Q: What does PBEsol + a wind-force scattering model give for the jump of one solute Co atom into a neighboring Ru vacancy in hexagonal ruthenium [P63/mmc] (2.64 Å jump with fractional vector 0.33, 0.67, 0.5) (remark: the same calculation in r2SCAN missed its lab check; the functionals differ widely; its sign is often wrong in transition metals)?
A: The electromigration wind-force coefficient K, Z*_wind × ρ, with j parallel to the jump vector (negative = force in the direction of electron flow) is 92 μΩ cm.

Q: What does r2SCAN meta-GGA give for an O atom (bonded to 1 In, 1 Ga and 1 Zn; 3.97 Å from the defect) at an O vacancy holding one H (charge +1; as H on metal; the missing O was bonded to 1 In, 1 Ga and 1 Zn; nearest metals In at 2.0 Å, Zn at 2.0 Å, Ga at 3.4 Å, In at 3.6 Å and Zn at 4.1 Å) in underdense amorphous InGaZnO4 of density 4.75 g/cm³ (remark: such values missed their lab check; a learned potential made the glass)?
A: The NQCC C_Q for ¹⁷O is -5.89 MHz and the quadrupolar asymmetry is 0.34.

Task: estimate the HISS result for near-interface V_N, Si3N4 on the polar faces of GaN (3.4 Å into the amorphous Si3N4 from interface 1, the Ga face, (0001), of GaN against Si3N4, total charge +2, reaction: H in the N vacancy → the vacancy + H on a nearby anion) (remark: one path at one site in one model; not checked against measurements).
Answer: reverse barrier 2.10 eV

Task: estimate the HISS result for the H_i-As_Si associate in quartz (silica) [P3221] (net spin 0 μB at charge +2 and 1 μB at charge +1) (remark: it has rearranged away from the named sites; one charge is never the lowest (negative U); the pair isn't bound at some charges; such values missed their lab check).
Answer: Franck–Condon shift dFC in charge state +2, from the geometry of charge state +1 3.77 eV and Franck–Condon shift dFC in charge state +1, from the geometry of charge state +2 3.47 eV